tetragonal Cr1 Pt2 Rh1 in #139 by r2SCAN -> L* (CIELAB colour) 85, a* 1, yellowness (b*) 3, CIELAB chroma 3
Ta2WMo in Fm-3m by r2SCAN -> L* (CIELAB colour) 76, a* 3, yellowness (b*) 0.00, CIELAB chroma 3
CdBiSb in P3m1 by r2SCAN+rVV10 -> L* (CIELAB colour) 91, a* -1, yellowness (b*) -2, CIELAB chroma 2
tetragonal Ni2 Sc1 Ti2 in #127 by r2SCAN -> L* (CIELAB colour) 77, a* 0.00, yellowness (b*) 3, CIELAB chroma 3